Within PBEsol, LiH in Fm-3m is found to have a static dielectric constant of 14.0. Experiment gives LiH (Fm-3m) a static permittivity of 12.9 (table mostly at 300 K).
Within PBEsol, O3-NaRhO2 in R-3m (-0.75% biaxial strain in the (0001) plane) is found to have a static dielectric constant of 10.1.
Within PBEsol, InScN2 in P3m1 (+1% uniaxial strain along [1-100]) is found to have a static dielectric constant of 13.2.
rhombohedral BiNbLi2O6 in R3 was studied in PBE, where its static dielectric constant equals 22.8.
rhombohedral lithium nitrate (LiNO3) in R-3c (+0.5% [11-20] uniaxial strain) was studied in PBEsol, where its static dielectric constant equals 7.1.
monoclinic hafnium oxide was studied in PBEsol, where its static dielectric constant equals 17.5. As measured, it has a static permittivity of 17 (monoclinic).
Within PBEsol, cubic ordered ZnSe0.25S0.75 in P-43m is found to have a static dielectric constant of 9.3.
Within PBEsol, cubic SrSnO3 in Pm-3m (remark: doubtful) is found to have a static dielectric constant of 77.2. Experimentally, SrSnO3 (Pnma) has a static permittivity of 12 (ceramic).
Within PBE+D3(BJ), SbSBr in Pnma is found to have a static dielectric constant of 47.6.
MoSeTe in P-6m2 was studied in PBE+D3(BJ) (remark: doubtful), where its static dielectric constant equals 18.1.
Within PBE, YScGaN3 in P3m1 (-3% biaxial strain in the (0001) plane, other dimensions held) is found to have a static dielectric constant of 43.6.
Within PBE, trigonal ordered Mg0.5Cd0.5Te in P3m1 (remark: doubtful) is found to have a static dielectric constant of 9.7.
Within PBE, trigonal ordered Mg0.25Zn0.75O in P3m1 (-1% (0001) biaxial strain) (remark: doubtful) is found to have a static dielectric constant of 8.9.
orthorhombic Al3PAs2 in Imm2 was studied in PBEsol, where its static dielectric constant equals 11.2.
Within PBEsol, GeSiO4 in P21/c is found to have a static dielectric constant of 18.4.
spinel Sc2ZnO4 was studied in LDA, where its static dielectric constant equals 15.9.